Calculated properties

formula  space group  system  theory  remark  calculated band gap [eV]
La2CdPtO6  R-3  -  evGW@r2SCAN  doubtful: differences from other cells or methods may come from unequal k-meshes, smearings or other settings  4.08
C2H6Cl5SeTa  Cmc21  +1% (001) biaxial strain  HSE06+D3  -  3.33